Simulation summary

rhombohedral O3SiZr in R-3 was studied in r2SCAN+U+rVV10, where its crystal density equals 4.59 g/cm³ and its energy above the convex hull of competing phases equals 443 meV/atom.
the (100) triclinic O12Sr4TiZr3 surface in P-1 was studied in r2SCAN meta-GGA, where its γ_surf equals 1.30 J m⁻².
trigonal AlAsS2Zn2 in P3m1 was studied in HSE06 hybrid DFT, where its theoretical minimum direct band gap equals 2.24 eV and its theoretical Eg^SOC equals 2.14 eV.
the (100) tetragonal SnTa8 surface in I4/mmm was studied in DFT (PBEsol), where its γ_surf equals 2.49 J m⁻².
Within HSE06 with spin-orbit coupling, TlAuTe3 in P21/m is found to have a theoretical VBM–CBM gap of 0.48 eV.
Within r2SCAN+rVV10, orthorhombic P2Sr2Zn in Cmc21 is found to have a ΔHf of -1.12 eV per atom.
the (107) orthorhombic Ba3O7Sr4 surface in Immm was studied in r2SCAN+rVV10, where its electron affinity at the semilocal level equals 0.62 eV and its IE (semilocal DFT) equals 3.42 eV.
monoclinic N4O2Ti9 in C2/m was studied in r2SCAN meta-GGA, where its V/N equals 11.3 Å³/atom.
the (10-10) hexagonal C2GaZr4 surface in P63/mmc was studied in r2SCAN meta-GGA, where its γ_surf equals 1.94 J m⁻².
Within r2SCAN meta-GGA, hexagonal LaNi2Zn3 in P6/mmm is found to have a bulk elastic modulus of 106 GPa.
Within r2SCAN+U, MgMnHf2O6 in R3 is found to have a shear modulus μ of 71 GPa and an E-modulus of 185 GPa.
Within r2SCAN+rVV10, orthorhombic Bi4La5Se in Immm is found to have a crystal density of 7.70 g/cm³, an energy above the convex hull of competing phases of 12 meV/atom, an atomisation energy per atom of 4.89 eV per atom and a D(EF) of 0.30 per eV per atom.
monoclinic In4S9Sb2 in P21/m was studied in HSE06+D3, where its theoretical minimum direct band gap equals 2.25 eV, its theoretical Eg^SOC equals 2.17 eV, its crystal density equals 4.89 g/cm³ and its energy above the convex hull of competing phases equals 4 meV/atom.
Within the RPA on formation and cohesion (on r2SCAN's orbitals), tetragonal Fe2GeSi in P4/mmm is found to have a formation energy in the random phase approximation of -0.07 eV per atom and an E_coh (RPA) of 4.26 eV per atom.
Ga8As7P in F-43m was studied in r2SCAN meta-GGA, where its bulk elastic modulus equals 74 GPa.
A neutral O vacancy in LaAuO3 in Pbcm (O-rich) was studied in r2SCAN meta-GGA, where its formation energy E_f equals 2.16 eV.